DFT results

Q: What does PBEsol give for As₂O₃ [P6₃mc, #186]?
A: The me* is 0.65 m_e.

Task: estimate the HSE06+BSE result for YMg₂SbO₆ [R3, #146] (in the Mg₂YBiO₆ lattice).
Answer: binding energy of the lowest Q = 0 exciton 0.947 eV, optical gap (lowest bright exciton) 4.508 eV and refractive index at 589 nm including excitonic effects 1.928

Task: estimate the PBEsol result for Co₅Ir₂Pt₃ [P3m1, #156] (+1.5% isotropic strain within the (0001) plane).
Answer: density of states N(E) averaged over approximately EF ± 0.2 eV 1.224 states/eV per atom, spin polarisation in the vicinity of the Fermi level -20.93 %, highest spin moment of any atom 1.915 Bohr magnetons and avg. in-plane stress (+ = tension) 7.525 GPa

Q: What does r2SCAN-L give for CoRhMnGe [F4̄3m, #216]?
A: The E_f is -0.3 eV atom⁻¹.